First-principles data

Formula; System; Functional; Remark; ¹¹⁵In C_Q [MHz]; Quadrupole asymmetry parameter η
amorphous InGaZnO4 generated with a cooling rate of 270 K/ps; "In atom (bonded to 6 O; 3.46 Å from the defect) at interstitial H (charge -1; as H on metal; nearest metals Zn at 1.7 Å, Zn at 1.7 Å, Zn at 2.4 Å, Zn at 2.5 Å and Zn at 3.0 Å)"; DFT (r2SCAN); "such values missed their lab check, which had only other elements; a learned potential made the glass; usually not the lowest form at this charge"; -202; 0.59